Simulation summary

## indium(III) oxide [C2/m], +3% (001) biaxial strain
DFT (r2SCAN) results
maximum first-shell bond length around indium: 2.831 angstrom
strain perpendicular to the (001) plane: -2.657 %

## ScMnPt2 [P4/mmm], -1.2% (001) biaxial strain
WC results
magnetic moment per atom: 0.97 μB per atom

## Au15AgSn4 [P4/mmm]
hybrid DFT (HSE06) results
atomic volume: 18.7 Å³ per atom

## Ta3Ti2W3 [Immm], +1.6% uniaxial strain along [001]
OFR2 results
electronic density of states near the Fermi level (within about 0.2 eV): 1.031 states/eV per atom

## Tl2Mn3Se4 [Fmmm]
DFT (PBEsol) results
remark: not the ground state
atomic volume: 21.5 Å³ per atom

## BaCuPSe4 [I-4]
DFT (PBEsol) results
mh* (harmonic average over directions): 0.642 m0
Hill shear modulus: 10.50 GPa
Hill-averaged Young's modulus: 28.21 GPa
elastic stiffness constant C11: 55.32 GPa
elastic stiffness constant C12: 21.63 GPa

## Mn2Mo3Pt2Ni3 [P4/mmm]
PBEsol+DMFT results
max. long-lived d moment (PM state): 3.534 μ_B
maximum short-time (τ = 0) d-shell moment: 3.697 μ_B

## Li3MoO3Cl3 [R3]
DFT (PBEsol) results
ΔEf: -1.83 eV atom⁻¹